First-principles data

1. potassium strontium ruthenium oxide KSr2RuO5 (Immm, orthorhombic), (100) slab, d_slab = 7.7 Å: DFT-PBEsol (remark: not the ground state) γ_surf 0.76 J/m2
2. SrZnO2 (Pnma), (100) surface, 11.6 Å film: DFT (LDA) (remark: doubtful: it includes the strain energy of another functional's geometry) γ_surf 1.47 J/m2
3. Sr2P (R-3m), (11-20) surface, 8.9 Å film: DFT-PBEsol γ_surf 0.60 J/m2
4. Ba2LaAu intermetallic (P4mm, tetragonal), (110) slab, d_slab = 5.5 Å: DFT-HSE06 (remark: doubtful: it includes the strain energy of another functional's geometry) γ_surf 0.39 J/m2
5. FeCo3Ni3 intermetallic (P63/m, hexagonal), (0001) slab, d_slab = 10.0 Å: DFT-r2SCAN γ_surf 2.26 J/m2
6. B2 VRu (Pm-3m), (110) surface, 10.5 Å film: PET-OMat-S (machine-learned potential) γ_surf 2.19 J/m2
7. MgHf2Ir3 intermetallic (P4/mmm, tetragonal), (110) slab, d_slab = 8.9 Å: mBEEF (remark: doubtful: it includes the strain energy of another functional's geometry) γ_surf 1.97 J/m2
8. cesium protactinium fluoride Cs2PaF7 (C2/c, monoclinic), (001) slab, d_slab = 10.4 Å: DFT-PBEsol γ_surf 0.15 J/m2
9. hafnium niobium aluminum carbide Hf3NbAl2C2 (P3m1, trigonal), (11-20) slab, d_slab = 8.0 Å: r2SCAN+SOC (remark: doubtful: it includes the strain energy of another functional's geometry) γ_surf 2.45 J/m2
10. yttrium ruthenium antimonide Y6RuSb2 (P-62m, hexagonal), (10-10) slab, d_slab = 14.1 Å: PET-MAD-S 1.6 (machine-learned potential) γ_surf 0.93 J/m2
11. tantalum boride TaB2 (I41/amd, tetragonal), (100) slab, d_slab = 4.8 Å: HISS (remark: doubtful: it includes the strain energy of another functional's geometry) γ_surf 3.03 J/m2
12. Ti2Ni2CuAl5 (P4/mbm), (100) surface, 4.3 Å film: DFT-PBEsol γ_surf 2.09 J/m2
13. zirconium tantalum aluminum carbide ZrTaAlC (P63mc, hexagonal), (10-10) slab, d_slab = 13.7 Å: DFT-HSE06 (remark: doubtful: it includes the strain energy of another functional's geometry) γ_surf 2.89 J/m2
14. tantalum vanadium oxide Ta2VO6 (C2/m, monoclinic), (010) slab, d_slab = 3.7 Å: DFT-r2SCAN γ_surf 1.00 J/m2
15. calcium indium antimonide Ca4InSb (P4/mmm, tetragonal), (101) slab, d_slab = 4.3 Å: PET-MAD-S 1.6 (machine-learned potential) γ_surf 0.51 J/m2
16. BeZn4S5 (I-4m2), (100) surface, 3.7 Å film: DFT-PBEsol γ_surf 0.45 J/m2
17. CoLaBC (P4/nmm, tetragonal), (100) slab, d_slab = 9.3 Å: PET-OMat-S (machine-learned potential) γ_surf 1.33 J/m2
18. In3PSb2 (Cm, monoclinic), (010) slab, d_slab = 13.4 Å: DFT-PBEsol γ_surf 0.48 J/m2
19. Ti2Co7 intermetallic (Fmmm, orthorhombic), (001) slab, d_slab = 11.6 Å: SevenNet-l3i5 (machine-learned potential) γ_surf 1.89 J/m2
20. cobalt nitride Co2N (P-31m, trigonal), (11-20) slab, d_slab = 4.6 Å: DFT-PBEsol γ_surf 2.15 J/m2
21. Fe4Pt4Ni intermetallic (I4/mmm, tetragonal), (100) slab, d_slab = 16.1 Å: DFT-HSE06 (remark: doubtful: it includes the strain energy of another functional's geometry) γ_surf 2.08 J/m2
22. francium nickel telluride Fr2Ni3Te4 (Fmmm, orthorhombic), (110) slab, d_slab = 8.6 Å: r2SCAN+rVV10 γ_surf 0.70 J/m2
23. Cs2PoI6 (Fm-3m), (111) surface, 20.3 Å film: DFT-PBEsol γ_surf 0.06 J/m2
24. WPd3 intermetallic (Pmmn, orthorhombic), (100) slab, d_slab = 4.5 Å: rev-vdW-DF2 (remark: doubtful: it includes the strain energy of another functional's geometry) γ_surf 2.11 J/m2